DFT results

Calculations on SeOF$_2$ [Pca2$_1$, #29] (at p = 4 GPa) with PET-OMAD-S+D3(BJ) (machine-learned potential) (remark: without LO-TO splitting) yield a highest-frequency Γ mode without LO–TO splitting of 866 cm-1.